First-principles data

We ran rev-vdW-DF2 on SiHI2 adsorbed on Si-terminated PtSi(011) (axes b < a < c) precovered with 17.7 Pt per nm² (slab cell with a surface area of 1.58 nm²) (remark: a pose with a barely broken bond is lower; an adsorbed state may be short-lived) and found that its smallest bond length between I of the adsorbate and Pt of the surface is 2.64 Å, its smallest bond length between Si of the adsorbate and Pt of the surface is 2.43 Å, its longest I–Si bond in the adsorbed species is 2.72 Å and its silicon–hydrogen bond length in the adsorbate is 1.50 Å.